First-principles data

At the r2SCAN+SOC level, Na substituting for Zr (17-fold site) in Zr5CSb3 in P63/mcm (1 in 20) shows an electronic density of states near the Fermi level (within about 0.4 eV) of 0.460 states/eV per atom.
According to DFT-PBEsol, As incorporated on the Al sublattice in Al1 Cu2 Ti1 in No. 225 (1 in 8) has an electronic density of states near the Fermi level (within about 0.4 eV) of 0.506 states/eV per atom.
According to HISS, Mo substituting for Hf in Hf2ZrTiN4 in R-3m (1 in 8) has an electronic density of states near the Fermi level (within about 0.4 eV) of 0.271 states/eV per atom.
At the r2SCAN+rVV10 level, a neutral N-on-As antisite defect in As1 B3 N1 P1 in No. 8 (24-atom cell) shows an electronic density of states near the Fermi level (within about 0.4 eV) of 0.069 states/eV per atom.